First-principles data

formula, system, functional, minimum intra-cluster Zn-Zn bond length [Å], shortest bond length to surface S [Å], net Bader charge of the cluster [e], "μ_spin(cluster), Hirshfeld [Bohr magnetons]", adhesion energy relative to the free cluster frozen in its supported geometry (positive = bound) [eV]
Zn_3 on single-layer WS₂, lowest-energy structure lying parallel to the surface, r²SCAN+rVV10, 2.63, 3.02, 0.29, 0.0, 0.82